monoclinic intermetallic Ba6Au3In [P21/m, no. 11] by r²SCAN => plasma frequency 1.63 eV, rms Fermi velocity 2.41 ×10⁵ m/s, resistivity times mean free path 50.1 ×10⁻¹⁶ Ω m², lowest plasma frequency 1.27 eV, highest plasma frequency 1.94 eV, resistivity times mean free path along best axis 38.8 ×10⁻¹⁶ Ω m²
rhombohedral intermetallic Sr2PdGa [R3m, no. 160] by r2SCAN+rVV10 => electrons per atom (filled shells, Pd 4d) 9.5, band centre from the Fermi level (filled shells, Pd 4d) -3.20 eV, electrons per atom (filled shells, Ga 4s) 1.5, band centre from the Fermi level (filled shells, Ga 4s) -6.20 eV, electrons per atom (filled shells, Ga 4p) 2.7, band centre from the Fermi level (filled shells, Ga 4p) -1.97 eV